First-principles data

vacancy-compensated Y-doped Pca2₁ ZrO2, Y on 6.25% of cation sites and vacancies on 1.56% of O sites, (001) film at +2% biaxial strain, one quasi-random Zr30Y2O63 cell, uniform polarization reversal with the polar and spacer layers swapping roles; DFT (PBEsol) (remark: not checked against measurements); energy of the switched state relative to the initial state, with the dopant sites unchanged: 9.7 meV per formula unit; half of the polarisation reversal 2P_s along the c-axis: 41.3 μC/cm2
polar Pca2₁ Hf0.5Zr0.5O2 with cation-site fractions of 3.12% Lu and 3.12% Ta, stress-free, one quasi-random Hf15Zr15LuTaO64 cell, uniform polarization reversal with the polar and spacer layers swapping roles; DFT (PBEsol) (remark: not checked against measurements); energy of the switched state relative to the initial state, with the dopant sites unchanged: -0.1 meV per formula unit; half of the polarisation reversal 2P_s along the c-axis: 54.2 μC/cm2